Sr2CuO3 (Immm), +3% biaxial strain in the (100) plane / BEEF-vdW / density of states within about 0.2 eV of the Fermi energy 0.138 states/eV per atom / strain energy Es 18.24 meV per atom / average in-plane normal stress (+ tensile, − compressive) 6.228 GPa
Sr2Mn4Si3Ge (Amm2, #38), 2 GPa / GGA-PBEsol / density of states within about 0.2 eV of the Fermi energy 0.597 states/eV per atom / electron spin polarization in an energy window around EF -30.58 % / maximum local spin moment 1.972 μB
MoCo3Si4 (R3, #146), (10-10) biaxial strain, ε = -1.5% / GAM / density of states within about 0.2 eV of the Fermi energy 0.792 states/eV per atom
NiCuGaAl (F-43m, #216) / N12 / density of states within about 0.2 eV of the Fermi energy 0.219 states/eV per atom / Fermi velocity averaged over the Fermi surface 10.98 10⁵ m/s
RuPd2NiSi4 (Pm, #6), ε = +1% along [010], all other strain components zero / HSE / density of states within about 0.2 eV of the Fermi energy 0.146 states/eV per atom
InVF6 (Fm-3m, #225), in the LuVF6 lattice / GGA-PBEsol (remark: doubtful: the average over energy may be far from the value at the Fermi level itself, and can even change the other way) / density of states within about 0.2 eV of the Fermi energy 1.013 states/eV per atom
Nb3In (Pm-3n), -1% biaxial strain in the (001) plane / MS0 / density of states within about 0.2 eV of the Fermi energy 1.406 states/eV per atom / strain energy Es 3.337 meV per atom / average in-plane normal stress (+ tensile, − compressive) -2.763 GPa
W3C2 (Cmcm, #63) / HISS / density of states within about 0.2 eV of the Fermi energy 0.219 states/eV per atom
NbMnNi2 (I4/mmm, #139) / r²SCAN / density of states within about 0.2 eV of the Fermi energy 0.652 states/eV per atom / Fermi velocity averaged over the Fermi surface 3.853 10⁵ m/s / electron spin polarization in an energy window around EF -52.31 % / VRH shear modulus G 75.77 GPa / modulus of elasticity (Hill average) 198.7 GPa / c11 215.9 GPa
HfZr4MoSi4 (P4/m) / TPSS / density of states within about 0.2 eV of the Fermi energy 0.490 states/eV per atom
Ti3Ru2Fe (P4/mmm, #123), 6 GPa / OFR2 / density of states within about 0.2 eV of the Fermi energy 0.267 states/eV per atom
half-Heusler DyAuPb / GGA-PBEsol / density of states within about 0.2 eV of the Fermi energy 2.880 states/eV per atom / Fermi velocity averaged over the Fermi surface 0.550 10⁵ m/s / electron spin polarization in an energy window around EF -91.87 % / maximum local spin moment 4.705 μB
La4TiPS2 (P2/m, #10) / GGA-PBEsol / density of states within about 0.2 eV of the Fermi energy 0.914 states/eV per atom / electron spin polarization in an energy window around EF 28.73 % / maximum local spin moment 1.797 μB
Sc2NiGa (P4/mmm) / SG4 / density of states within about 0.2 eV of the Fermi energy 0.597 states/eV per atom / Fermi velocity averaged over the Fermi surface 3.779 10⁵ m/s
CoAu2Sn2 (P3m1) / r2SCAN+SOC / density of states within about 0.2 eV of the Fermi energy 0.444 states/eV per atom
Sr2MgGa2As4 (C2/m, #12), [100], [010] shear strain component = +3% / MS-PBEl / density of states within about 0.2 eV of the Fermi energy 0.107 states/eV per atom